Simulation summary

formula & symmetry & lab value & method & remark & ΔH$_f$ [eV per atom] \\
\hline
TaNb$_5$C$_3$ & #8 & - & GGA-PBEsol & - & -0.57 \\
TiCu$_2$Si & #216 & - & SevenNet-0 (machine-learned potential) & - & -0.21 \\
PtBaTl$_{2}$O$_{4}$ & I$\bar{4}$m2, tetragonal & - & GGA-PBEsol & - & -1.06 \\
BeZn$_3$S$_3$Se & #160 & - & DFT-LDA & doubtful: it includes the strain energy of another functional's geometry & -0.88 \\
Pb$_4$HgS$_5$ & #79 & - & DFT-LDA & doubtful & -0.62 \\
Si$_3$GeS$_8$ & #1 & - & r²SCAN+D3(BJ) & - & -0.74 \\
PbZn$_3$Se$_4$ & #160 & - & PBEsol+D3(BJ) & doubtful: it includes the strain energy of another functional's geometry & -0.44 \\
SrCO3 & R3m & SrCO3 (strontianite, Pnma): formation enthalpy -291.9 kcal/mol (298 K) & GGA-PBEsol & - & -2.34 \\
ZnBiO$_2$I & #107 & - & r²SCAN+D4 & - & -1.24 \\
Ru$_2$Co & #189 & - & DFT-LDA & - & 0.09 \\
HfRuI$_2$Br$_4$ & #12 & - & DFT-LDA & - & -1.16 \\
Al2PAs & R3m & - & DFT-LDA & - & -0.55 \\
BaCuZn2Ga & Imm2 & - & vdW-DF3-opt1 & doubtful: it includes the strain energy of another functional's geometry & -0.23 \\
Ga2Se2Te & I41md & - & WC & doubtful: it includes the strain energy of another functional's geometry & -0.47 \\
Mg$_2$CdTeO$_6$ & #146 & - & SevenNet-l3i5+D3(BJ) (machine-learned potential) & - & -1.86 \\
RbBaBO$_3$ & #12 & - & DFT-LDA & doubtful: it includes the strain energy of another functional's geometry & -2.68 \\
MgZn$_4$S$_3$Se$_2$ & #160 & - & MACE-MPA-0 (machine-learned potential) & - & -0.88 \\
MgSi$_4$ & #87 & - & DFT-LDA & - & 0.31 \\
TaTi$_3$Si$_2$Ge$_2$ & #47 & - & GGA-PBEsol & - & -0.47 \\
La$_2$CoSn & #160 & - & GGA-PBEsol & - & -0.33 \\
Ru$_4$Al$_3$Sn & #47 & - & r²SCAN & - & -0.54 \\
MnFe$_2$S$_4$ & #12 & - & SevenNet-0 (machine-learned potential) & - & -0.55 \\
Zn$_2$Si & #225 & - & GGA-PBEsol & - & 0.11 \\
Li$_2$AcAlSe$_3$S & #8 & - & MACE-MPA-0 (machine-learned potential) & - & -1.46 \\
In$_4$GaN$_5$ & #44 & - & PET-OMat-S (machine-learned potential) & - & -0.05 \\
Ag2ZnTiTe4 & I-4 & - & HSE & - & -0.45 \\
NbMo$_2$W & #40 & - & PET-OMat-S (machine-learned potential) & - & 0.06 \\
In5N3P2 & R3m & - & HSE & - & 0.10 \\
PbCd$_4$Te$_2$Se$_3$ & #8 & - & WC & doubtful: it includes the strain energy of another functional's geometry & -0.41 \\
Ca$_3$ZnO$_4$ & #139 & - & RPA@r²SCAN & - & -2.79 \\
VAu2 & Cmcm & - & HSE & - & -0.30 \\
Ca2ThTe3S & Amm2 & - & GGA-PBEsol & - & -1.56 \\